With DFT-r2SCAN, we obtain for β-cristobalite silicon dioxide (I-42d) (+1.2% biaxial strain in the (100) plane) an electron band mass of 0.56 m₀. As measured, SiO2 (amorphous) has an electron mass of 0.5 m_e (film, tunnelling effective mass, thermally grown thin oxide, Fowler-Nordheim tunnelling).

Calculations on BeMgHgSe3 (Cm) with DFT-PBEsol yield an electron band mass of 0.14 m₀.

Calculations on triclinic AuGaCl4 (P-1) with rev-vdW-DF2 yield an electron band mass of 0.62 m₀.

Calculations on monoclinic BeCuGaTe3 (Cc) with DFT-PBEsol yield an electron band mass of 0.24 m₀.

With DFT-PBEsol, we obtain for cubic Cs2NaGaBr6 (Fm-3m) (on the lattice of Cs2NaInBr6) an electron band mass of 0.32 m₀.

Calculations on tetragonal Li2RaGeSe4 (I-42m) (-2.4% uniaxial strain along [100]) with DFT-r2SCAN yield an electron band mass of 0.42 m₀.

Calculations on orthorhombic CaPbTi2O6 (Amm2) with DFT-PBEsol yield an electron band mass of 0.76 m₀.

With WC, we obtain for orthorhombic In4AlP4Sb (Imm2) (remark: doubtful: the gap is so narrow that the bands may be inverted) an electron band mass of 0.04 m₀.

Calculations on orthorhombic Cs2Au2HfSe4 (C222) (on the lattice of Cs2Ag2HfSe4) with LMBJ yield an electron band mass of 0.34 m₀.

Calculations on hexagonal YTeF (P6_3/mmc) with DFT-PBEsol yield an electron band mass of 0.38 m₀.

With v2-sregTM, we obtain for tetragonal Sr2ZnF6 (I4/mmm) an electron band mass of 0.54 m₀.

Calculations on cubic Li4HF3 (Pm-3m) (+1.5% uniaxial strain along [111]) with DFT-PBEsol yield an electron band mass of 1.24 m₀.

Calculations on tetragonal Al3B2P5 (I-4m2) (on the lattice of Al3B2As5) with SCAN yield an electron band mass of 0.38 m₀.

With GAM, we obtain for triclinic bismuth diselenide (P-1) (remark: doubtful) an electron band mass of 0.16 m₀.

With r2SCAN+D3(BJ), we obtain for triclinic C9H8ClNO3 (P-1) an electron band mass of 3.59 m₀.

Calculations on triclinic C20H10N2 (P-1) (at 3 GPa) with PBEsol+D3 yield an electron band mass of 2.21 m₀.

With r2SCAN+D3(BJ)-ATM, we obtain for monoclinic dibarium trisilicate (P2_1) (-0.75% biaxial strain in the (001) plane) an electron band mass of 0.47 m₀.

Calculations on orthorhombic inverse perovskite Sr3SiO (-1.2% biaxial strain in the (001) plane) with DFT-PBEsol (remark: doubtful: the gap is so narrow that the bands may be inverted) yield an electron band mass of 0.09 m₀.

Calculations on monoclinic phosphorus pentachloride (P2_1/c) with DFT (LDA) yield an electron band mass of 1.27 m₀.

With DFT-PBEsol, we obtain for LuCoGaO4 (Cm) an electron band mass of 0.41 m₀.

Calculations on monoclinic C6H8As2 (P2_1/c) (at 4 GPa) with HISS+SOC yield an electron band mass of 0.50 m₀.

Calculations on tetragonal LiCoC4O4 (I-4m2) with DFT-r2SCAN yield an electron band mass of 1.67 m₀.

With DFT-PBEsol, we obtain for monoclinic ordered KBr0.8I0.2 (C2/m) an electron band mass of 0.36 m₀.

With r2SCAN+D3(BJ)-ATM, we obtain for triclinic C10H8Br2Cl2N2Pd (P-1) (at 2 GPa) (remark: doubtful) an electron band mass of 6.25 m₀.

Calculations on monoclinic BaZrTi2O7 (C2) with r2SCAN-L yield an electron band mass of 2.26 m₀.

Calculations on monoclinic C4H8N2O3 (P2_1) (at 1 GPa) with vdW-DF3-opt1 yield an electron band mass of 2.73 m₀.

Calculations on InBiSSe2 (P3m1) with optB88-vdW (remark: doubtful) yield an electron band mass of 0.18 m₀.

With r2SCAN+D3(BJ), we obtain for trigonal Ga3Se2S (P3m1) (-0.75% biaxial strain in the (0001) plane) (remark: doubtful) an electron band mass of 0.53 m₀.

With SCAN+rVV10, we obtain for Li2SnGeO4 (Cm) (remark: doubtful) an electron band mass of 0.65 m₀.

Calculations on Al5B2P5As2 (Imm2) with DFT-r2SCAN yield an electron band mass of 0.40 m₀.

Calculations on orthorhombic BeZnSnGeP4 (Aem2) with DFT-PBEsol (remark: doubtful: it relaxed to a cell whose proportions differ from the given one's by over 8%) yield an electron band mass of 0.24 m₀.

Calculations on chalcopyrite CdSnP2 (I-42d) with TASK yield an electron band mass of 0.11 m₀. In experiments on it, the electron mass is 0.036 m_e (chalcopyrite, 300 K).